## the reaction SiHOC(CH3)(CHC(CH3)(O))* → acac* + SiH* on Co/Si-terminated CoSi(100), acac: acetylacetonate
optB88-vdW//rev-vdW-DF2 results
remark: the same calculation in rev-vdW-DF2 missed its lab check; the barrier may be too low, as DFT didn't follow the whole path
activation barrier from the adsorbed reactant: 1.03 eV

## gas-phase ion-pair formation e⁻ + InMe2(O2CH) → InMe2⁺ + O2CH⁻ + e⁻
CCSD(T)//ωB97X-D3(BJ) results
remark: not checked against measurements
thermochemical threshold energy at 0 K: 7.13 eV

## gas-phase PH₂(CF₃) fragmentation yielding PH₂ and CF₃
PBE0-D3(BJ)//ωB97X-D3(BJ) results
remark: not checked against measurements
bond dissociation energy at 0 K: 2.92 eV

## HF-mediated Si–N bond cleavage in the SiF₃-NH₂ cluster model of SiN_x in water, 3 further explicit waters, etchant at 1 mol/L, associative path
PBE0-D3(BJ)/SMD//B3LYP-D4 results
remark: this method missed its lab check; the change with temperature is unreliable; ωB97M-V's Si-N barriers are far below those from measured etch rates
log10 of the Eyring rate per bond in s⁻¹ (80 °C, 1 mol/L of etchant): 2.3

## clean (100) surface of TiN, trimethoxy(phenyl)silane adsorbed, 1.16 nm² cell
transition-state theory on r2SCAN+rVV10 results
remark: not checked against measurements; crowded by its periodic images
Arrhenius activation energy of molecular desorption (250 °C): 2.42 eV
log10 of the prefactor of molecular desorption in s⁻¹ (250 °C): 22.8
log10 of the rate constant of molecular desorption in s⁻¹ (150 °C): -6.1
log10 of the rate constant of molecular desorption in s⁻¹ (250 °C): -0.5
log10 of the rate constant of molecular desorption in s⁻¹ (350 °C): 3.2
log10 of the rate constant of molecular desorption in s⁻¹ (450 °C): 5.8

## a-Si₃N₄ with 4.3 NH₂/nm² and 4.3 NH/nm², reaction [C5H7O2]* + Mo(CO)6 → [C5H7O2]Mo(CO)5* + CO at a full inhibitor layer of acetylacetone (enol) (bound by Hacac + NH2* → C5H7O2* + NH3; 3.4 per nm²), less one molecule per cell,, 1.16 nm² cell
r2SCAN+rVV10 results
remark: not checked against measurements; its edge-sharing tetrahedra may be unusually reactive; one patch of a glass that a learned potential made; the slab has a lower form
reaction energy (from the separated reactants to the adsorbed products): -0.08 eV
reaction energy (from the separated reactants to the separated products): 0.08 eV

## gas-phase EI fragmentation pathway BBr₂I + e⁻ → BBrI + Br⁺ + 2e⁻
r2SCAN-D4//ωB97X-D3(BJ) results
remark: not checked against measurements
thermochemical threshold energy at 0 K: 15.90 eV

## CH₃C(CH₂)NC(CH₃)N(ads) on NiAl(110) with Al/Ni termination
rev-vdW-DF2 results
remark: this method missed its lab check
formation energy (against CH4(g), NH3(g) and H2(g)): 4.79 eV

## outward diffusion of H at the Al-terminated γ-TiAl(110) surface, indices of the four-atom cell, 1.5 H atoms/nm², from its most stable site 2.15 to 4.3 Å deep to that up to 2.15 Å deep, no tunneling
BEEF-vdW + harmonic transition-state theory on rescaled rev-vdW-DF2 geometries and vibrations results
remark: not checked against measurements
log10 of the rate constant in s⁻¹ (200 °C): 11.5
log10 of the rate constant in s⁻¹ (300 °C): 11.8
log10 of the rate constant in s⁻¹ (400 °C): 12.1

## CH₃O adsorbed on Hf/N-terminated HfN(100), 1.03 nm² cell
RPBE//rev-vdW-DF2 results
remark: not checked against measurements; the surface itself rearranges; the program warned about an electronic state
mean formation energy per adsorbate (11.7 per nm², against CH4(g), H2O(g) and H2(g)): 0.77 eV

## Ru(CO)5 adsorbed on Ru(0001) precovered with 10.1 H per nm², 1.59 nm² cell
rev-vdW-DF2 results
remark: a ligand is bound by another atom than usual; an adsorbed state may be short-lived; it may split as it lands; the search may have missed a lower arrangement of the layer
net Bader charge on the adsorbate: -1.09 e
work function change on adsorption: 0.29 eV
highest harmonic wavenumber of the adsorbate: 2035 cm-1

## Rh(C₂H₅)(CO)₂(ads) on RhAl(110) with Al/Rh termination
r2SCAN+rVV10//rev-vdW-DF2 results
remark: the same calculation in rev-vdW-DF2 missed its lab check
formation energy (against Rh(s), CH4(g), H2O(g) and H2(g)): 4.19 eV

## Si(001)-(2×1), bare except at the reaction site, reaction SiH2CH3* → SiH(CH3)* + H* (decomposition of an adsorbed fragment; the group's H moves to a surface Si atom that is bonded to its site, and its Si atom bonds to a surface Si atom that is bonded to its site) at neighbouring atoms of two dimers in one row (Si-SiH2CH3 and Si-H), 2.36 nm² cell
HSE06-D3(BJ)//r2SCAN+rVV10 results
remark: not checked against measurements; a bare dimer is flat rather than buckled in some state
reaction energy: -0.18 eV

## gaseous SiMe2(SiMe3), name: dimethyl(trimethylsilyl)silicon
ωB97M-V//ωB97X-D3(BJ) results
remark: not checked against measurements
vertical ionization energy: 6.75 eV
adiabatic ionization energy: 5.94 eV
vertical electron affinity: 0.53 eV
adiabatic electron affinity: 1.19 eV
anion vertical detachment energy: 1.72 eV

## gaseous SiBr, name: bromosilylidyne radical
binary-encounter-Bethe (BEB) theory on Hartree-Fock orbitals with an ωB97M-V threshold results
remark: not checked against measurements
peak total electron-impact ionization cross section: 8.18 Å²
electron energy at the peak of the ionization cross section: 54 eV

## oxygen ingress at the θ-CuAl₂(001) surface with Al termination, the most weakly bound atom of an adsorbed layer of 9.6 O atoms/nm² (7 per cell), with the others left on the surface, from its most stable site up to 2.15 Å deep to that 2.15 to 5 Å deep
BEEF-vdW + harmonic transition-state theory on rescaled rev-vdW-DF2 geometries and vibrations results
remark: not checked against measurements; the layer reconstructs the surface, and other reconstructions may be lower; a host atom moved far off its site; a whole plane shifted sideways, so it may depend on the slab's size
log10 of the rate constant in s⁻¹ (200 °C): -0.1
log10 of the rate constant in s⁻¹ (300 °C): 2.2
log10 of the rate constant in s⁻¹ (400 °C): 3.8